Task: estimate the HSE result for the Au_Si–Hᵢ pair in diamond cubic Si (charge 0, spin 1, about Cs symmetry, nucleus: Si with 3 Si at 2.33 to 2.35 Å and 1 Au at 2.36 Å, 2.36 Å from the atom with the most spin) (remark: the ground state is unsure).
Answer: spin-up minus spin-down electron count in the atom's Voronoi cell 0.116 electrons, s-projected spin magnetization within the atom's PAW sphere 0.004 electrons, local p-channel spin population (PAW-sphere projection) 0.037 electrons and d-orbital spin population in the atom's PAW sphere 0.006 electrons

Q: What does HSE give for As on Si's site next to a vacancy of Si in 4H-SiC [P63mc] (4H polytype, charge -1, spin 1, on the quasi-cubic site of Si and the quasi-cubic site of Si, about C1 symmetry, nucleus: Si with 4 C at 1.83 to 1.90 Å, 1.83 Å from the atom with the most spin, the lower in isotropic coupling's size of 2 such)?
A: The spin-up minus spin-down electron count in the atom's Voronoi cell is 0.005 electrons, the s-projected spin magnetization within the atom's PAW sphere is -0.004 electrons, the local p-channel spin population (PAW-sphere projection) is -0.008 electrons and the d-orbital spin population in the atom's PAW sphere is 0.010 electrons.

Q: What does DD-PBE0 on HSE06 geometries give for a Mn_Hf center in monoclinic HfO₂ [#14] (charge -1, spin 2, about C1 symmetry, nucleus: Hf with 7 O at 2.04 to 2.27 Å, 3.3 Å from the atom with the most spin)?
A: The spin-up minus spin-down electron count in the atom's Voronoi cell is 0.005 electrons.